According to r2SCAN+rVV10 on rescaled r2SCAN geometries, a F interstitial defect (F_i) in OsAl [Pm-3m] (F absorbed from F2 gas into its preferred site, coordinated to 2 Al and 2 Os) (remark: not checked against measurements) has a solution energy E_sol excluding zero-point energy of 1.11 eV and an E_sol incl. r2SCAN ZPE of 1.14 eV. According to B3LYP-D4/C-PCM, the cleavage of the Si-Cl bond in Si(OH)3-Cl by aqueous F⁻ (3 added explicit waters, c(etchant) = 1 mol/L, along the associative path) (remark: this method missed its lab check) has a ΔG at 25 °C from the lower to the upper of the two points defining the ωB97M-V barrier of 36.9 kJ/mol. According to HISS, an Ag interstitial defect (Ag_i) in 4H-silicon carbide [P63mc] (overall spin moment 0 μB when the defect charge is +1, 1 μB when it is 0) (remark: one charge is never the lowest (negative U); one vibration describes it poorly; from an extrapolated curve; such barriers missed their lab check, and real ones can be far lower) has an electron capture barrier E_b (classical, CCD, initial charge state q = +1) of 0.23 eV, a nonradiative electron capture barrier in the Marcus approximation, charge state +1 before capture of 0.04 eV and a hole capture barrier from Marcus theory (initial charge state 0) of 0.44 eV. At the optB88-vdW//rev-vdW-DF2 level, AlF on RhAl(110) with mixed Al/Rh termination (surface cell area 1.01 nm²) (remark: not checked against measurements) shows an integral adsorption energy per adsorbate at 11.9 nm⁻² (negative if bound) of -2.37 eV. At the r2SCAN meta-GGA level, Hf0.5Zr0.5O2 in the polar orthorhombic Pca2_1 structure with Al replacing 6.25% of the cations and O vacancies on 1.56% (compensating) and 1.56% (uncompensated) of the O sites (zero external stress, one special quasi-random Hf15Zr15Al2O62 cell, domain-wall-free switching with interchange of the spacer and polar layers) (remark: not checked against measurements) shows an energy of the switched state relative to the initial state, with the dopant sites unchanged of 37.5 meV per formula unit and a P_sp (half the switching charge along c) of 46.8 μC cm⁻². According to r2SCAN + SOC + Boltzmann transport with a constant mean free path, Y3Ag3Ga8 [Immm] (r2SCAN-optimized geometry with lattice parameters a < b < c) (remark: not checked against measurements) has a transverse Lorentz-force magnetoresistance Δρ/ρ (mean over three axes, B × MFP = 100 T nm) of 3.9 %, a transverse Lorentz-force magnetoresistance Δρ/ρ (mean over three axes, B × MFP = 1000 T nm) of 81 %, an orbital Δρ_∥/ρ_0 averaged over three axes at Bℓ = 100 T·nm of 1.8 % and an orbital Δρ_∥/ρ_0 averaged over three axes at Bℓ = 1000 T·nm of 28 %. According to scalar-relativistic r2SCAN, a two-atom system of uncharged P and Sc in free space (spin-polarized (unrestricted), lowest state found) has a twice the total spin projection (2S_z) at 1 Å of 2, a twice the total spin projection (2S_z) at 1.1 Å of 2, a twice the total spin projection (2S_z) at 1.2 Å of 2, a twice the total spin projection (2S_z) at 1.3 Å of 2, a twice the total spin projection (2S_z) at 1.4 Å of 2 and a twice the total spin projection (2S_z) at 1.5 Å of 2. At the r2SCAN meta-GGA level, a periodically ordered alloy containing 1 Sc_Al per 2 Al lattice sites in aluminum nitride [P63mc] (B4 (wurtzite) lattice, electrically neutral P3m1 cell of AlScN2, layered ordering with all-Sc (0001) planes, [-12-10] shear deformation on (10-10), all other stresses held at zero) (remark: not checked against measurements; earlier instabilities weren't tested) shows a τ_ideal (true shear stress, first peak) of 8.36 GPa, a critical engineering shear strain at the stress peak of 16.5 % and an ideal shear strength change (τ_alloy − τ_host)/τ_host of -58.0 %. At the r2SCAN with HSE06 band edges level, a Ta interstitial defect (Ta_i) in alpha-gallium(III) oxide [R-3c] (best-case growth conditions for incorporation, μ_Ta = -2.61 eV with the elemental standard state as zero) (remark: a lower state may be missing; an unsure finite-size correction; not checked against measurements) shows a formation energy E_f of the defect with charge +5 for a Fermi level at the top of the valence band of -10.65 eV, a formation energy E_f of the defect with charge +4 for a Fermi level at the top of the valence band of -7.50 eV, a formation energy E_f of the defect with charge +3 for a Fermi level at the top of the valence band of -4.38 eV and a defect formation energy E^f for a mid-gap Fermi level of 0.94 eV. According to r2SCAN meta-GGA, an O atom (of a hydroxyl; neighbours Ga at 1.98 Å (which has 5 O), Ga at 2.24 Å (5 O), In at 2.27 Å (6 O); H at 0.973 Å; 0.97 Å from the defect) at interstitial H (charge -1; as a hydroxyl; nearest metals Ga at 2.5 Å, In at 2.5 Å, Ga at 2.5 Å, Ga at 2.8 Å and In at 2.9 Å) in amorphous In-Ga oxide (In:Ga = 1:5) (remark: not checked against measurements; a learned potential made the glass; metals trap two of the electrons, and in HSE06 such forms are almost never as stable as charge +1; without the cell's charged background, about 0.2 eV higher per unit of positive charge; with the core hole its sign may differ) has an initial-state ΔBE(O 1s) vs. the O mean in the defect-free film of 0.87 eV and an initial-state chemical shift of the O 1s XPS binding energy from the same atom's defect-free value of 1.03 eV. According to TASK on r2SCAN geometries, beta-Ga2O3 (C2/m) containing 1.6×10²¹ scandium atoms per cubic centimeter in place of 4.17% of its gallium atoms (neutral dopant in a periodic supercell, site coordinated by 6 O, undoped r2SCAN lattice parameters, C_s site symmetry, without SOC) (remark: not checked against measurements) has a host-core-aligned shift of the valence band maximum (VBM) with doping of -0.021 eV, a Bloch spectral weight of the VB edge of 99 %, a percentage contribution of scandium to the valence band maximum (VBM) of 0.1 %, a doping-induced conduction band edge shift (aligned at the host cores) of 0.141 eV, a Bloch character retained by the conduction band edge of 96 % and a Sc share of the CB edge of 0.5 %. At the HSE06 on r2SCAN+rVV10 geometries level, Hf0.5Zr0.5O2 in the monoclinic P21/c phase (in-plane cell vectors of the polar phase's (001) plane scaled by +2% biaxial strain, own orientation of lowest energy, one special quasi-random Hf16Zr16O64 cell) (remark: not checked against measurements) shows a film energy relative to the polar orthorhombic phase (Pca2_1) film of -97.8 meV per formula unit. According to optB88-vdW//rev-vdW-DF2, the c-C5H6 adsorbate on the (211) facet of Rh (remark: the same calculation in rev-vdW-DF2 missed its lab check) has an adsorption energy E_ads (negative = bound) of -2.72 eV and an E_f (vs. CH4(g), H2(g)) of 3.26 eV. According to r2SCAN ΔSCF, an O atom (neighbours Ga at 1.88 Å (which has 4 O), Ga at 1.94 Å (5 O), In at 2.12 Å (5 O); 2.93 Å from the defect) at an O vacancy (charge 0; the missing O was bonded to 3 In and 1 Ga; nearest metals Ga at 1.6 Å, In at 1.9 Å, In at 2.4 Å, In at 2.5 Å and In at 3.7 Å) in amorphous indium-gallium oxide (3:1 In:Ga) (remark: not checked against measurements; a learned potential made the glass) has an O 1s BE shift vs. mean O BE of the defect-free film of 0.22 eV. According to RPBE//rev-vdW-DF2, CCHCC on the silicon-terminated PtSi(011) surface, Miller index referred to axes b < a < c (remark: the same calculation in rev-vdW-DF2 missed its lab check) has an E_f (vs. CH4(g), H2(g)) of 8.11 eV. According to RPBE, the Si adatom on Si-terminated W5Si3-type W5Si3(101) (lowest-energy displacement pattern found for the top atoms in the termination's own unit cell) (remark: not checked against measurements; a lower form of the defect may exist; uses lower magnetic states in which it wasn't relaxed) has a ΔE_f^eff vs. stoichiometric bulk at 300 °C of 0.33 eV.